r²SCAN on HSE06 geometries run on zircon-type ZrSiO4, complex of F incorporated on the O sublattice and La incorporated on the Zr sublattice, charge +1, spin 1/2, about C1 symmetry, nucleus: O with 1 Si at 1.66 Å and 2 Zr at 2.21 to 2.30 Å, 2.26 Å from the atom with the most spin (remark: the defect's images may have set the spin's place) finished: atomic spin population (Voronoi partitioning) = 0.335 electrons
DD-PBE0 on HSE06 geometries run on zinc-blende GaP [F-43m], Ru on Ga's site, charge -1, spin 1, about C3v symmetry, nucleus: Ga with 4 P at 2.37 to 2.38 Å, 3.73 Å from the atom with the most spin, mean of 3 alike (remark: the ground state is unsure) finished: atomic spin population (Voronoi partitioning) = 0.003 electrons
DD-PBE0 on HSE06 geometries run on baddeleyite-type hafnium oxide, complex of F incorporated on the O sublattice and In incorporated on the Hf sublattice, charge -1, spin 1/2, on the O site with 3 Hf at a mean 2.08 Å, about C1 symmetry, nucleus: In with 6 O at 2.16 to 2.41 Å and 1 F at 2.28 Å, part of the defect and with the most spin (remark: this charge is never the stable one) finished: atomic spin population (Voronoi partitioning) = 0.408 electrons
r²SCAN on HSE06 geometries run on alpha-Al2O3 [R-3c], C on Al's site next to Mg on Al's site, charge -1, spin 1/2, about C1 symmetry, nucleus: C with 3 O at 1.37 to 1.41 Å, part of the defect and with the most spin finished: atomic spin population (Voronoi partitioning) = 0.719 electrons